LuScC in R3m
functional: r2SCAN+D4
density ρ: 6.77 g/cc
formation energy with respect to competing phases: 13 meV per atom
density of states at the Fermi level: 0.45 per eV per atom

Sc$_{12}$Sr$_5$TeSe$_{24}$ in No. 1
functional: HSEsol
magnetization M: 0.00 μ_B/atom

Ba$_6$AsH$_6$I$_3$ in No. 166
functional: r2SCAN
shear modulus: 15 GPa
Young's modulus: 39 GPa

Mg2MnNi2Cu in Cmcm
functional: r2SCAN
magnetization M: 0.70 μ_B/atom

PtFe$_3$B$_2$ in No. 2
functional: r2SCAN
magnetization M: 1.22 μ_B/atom

PbBi$_2$TeO$_{14}$Se$_2$ in No. 163
functional: r2SCAN+rVV10
volume per atom: 15.6 Å^3/atom

LaRh2P2 in P4/nmm, (102) surface
functional: r2SCAN
work function Φ: 3.80 eV

AcBN$_2$ in No. 167
functional: r2SCAN+rVV10
density ρ: 7.82 g/cc
formation energy with respect to competing phases: 43 meV per atom
cohesive energy E$_c$: 6.44 eV/atom

TlYZnS3 in Cmcm, (010) surface
functional: r2SCAN
semilocal IP: 4.80 eV
electron affinity χ from a semilocal functional: 2.05 eV

GaZn$_8$Pd$_{24}$La$_{12}$ in No. 221
functional: r2SCAN
bulk modulus: 95 GPa

chromium tantalate in No. 65
functional: r2SCAN+U
density ρ: 7.57 g/cc

RhMgSi in No. 62
functional: HSE06
calculated band gap E$_g$: 0.00 eV

Pt$_3$Te$_8$(10$\bar{1}$1) in No. 148
functional: r2SCAN+rVV10
γ$_{surf}$: 0.53 J m⁻²

Ir$_2$Ba$_3$O$_9$ in No. 167
functional: r2SCAN
bulk modulus: 79 GPa

CuBa$_4$Li$_3$P$_4$ in No. 194
functional: the study of doping limits (r2SCAN+rVV10, against HSE06's band edges)
p-type pinning level E$_{pin}$ − E$_{VBM}$: -0.41 eV
n-type doping limit below the conduction band minimum: 0.30 eV

PbTiO4 in Cmm2
functional: r2SCAN+rVV10
calculated band gap E$_g$: 1.54 eV

Ga$_4$In$_2$O$_9$ in No. 165
functional: r2SCAN
magnetization M: 0.00 μ_B/atom

Al$_2$MnCa$_2$GeSi$_2$ in No. 156
functional: r2SCAN
bulk modulus: 58 GPa

AlCuNbSi(1 0 1) in No. 47
functional: r2SCAN
γ$_{surf}$: 1.44 J m⁻²

InRbO$_2$ in No. 152
functional: r2SCAN+rVV10
density ρ: 4.90 g/cc
formation energy with respect to competing phases: 165 meV per atom
cohesive energy E$_c$: 3.94 eV/atom

CdZn3O4 in Pmn21
functional: r2SCAN
ε$_∞$ (r2SCAN): 4.97

Ni$_{30}$BiLiO$_{32}$ in No. 123
functional: r2SCAN+U
magnetization M: 0.00 μ_B/atom

InCs$_2$BTe$_5$ in No. 7
functional: r2SCAN+rVV10
formation enthalpy: -0.59 eV/atom

AlKTeSe in No. 15
functional: r2SCAN+rVV10
shear modulus: 9 GPa
Young's modulus: 25 GPa

SrCu6In6 in Immm
functional: r2SCAN
density ρ: 8.22 g/cc
formation energy with respect to competing phases: 59 meV per atom
cohesive energy E$_c$: 3.18 eV/atom
density of states at the Fermi level: 0.29 per eV per atom

TlGeAsO$_6$ in No. 150
functional: r2SCAN+rVV10
volume per atom: 10.7 Å^3/atom

Ti$_2$ScLiO$_6$(10$\bar{1}$4) in No. 146
functional: r2SCAN
γ$_{surf}$: 1.10 J m⁻²

CeLaN$_3$(2 0 1) in No. 63
functional: r2SCAN
work function Φ: 1.91 eV

TiScN$_2$(10$\bar{1}$4) in No. 166
functional: RPBE
remark: on (10−14), next to N and Sc
dissociative adsorption barrier of gas-phase H$_2$ (RPBE): 0.82 eV
transition-state energy E$_{TS}$ for dissociative adsorption of H$_2$ with the RPBE functional: 0.82 eV
RPBE dissociative adsorption energy of H$_2$ (adjacent fragments): 0.76 eV

silver tungsten sulfide in No. 121
functional: HSE06+D3
formation enthalpy: -0.24 eV/atom

monocalcium aluminate in No. 62
functional: HSE06
calculated minimum direct band gap: 5.97 eV

MoNbInO$_7$ in No. 11
functional: DD-r2SCANH with spin-orbit coupling
E$_g$^dir − E$_g$ (DD-r2SCANH): 0.33 eV